| Compound | Space group | Theory | n(Mn 3d) per atom summed over filled states | E_F-referenced center of mass of the occupied Mn 3d partial DOS [eV] | n(Ru 4d) per atom summed over filled states | E_F-referenced center of mass of the occupied Ru 4d partial DOS [eV] | n(Rh 4d) per atom summed over filled states | E_F-referenced center of mass of the occupied Rh 4d partial DOS [eV] |
|---|---|---|---|---|---|---|---|---|
| Mn2 Rh1 Ru1 | P4/mmm | DFT-r2SCAN | 5.5 | -2.80 | 7.4 | -2.74 | 8.4 | -2.75 |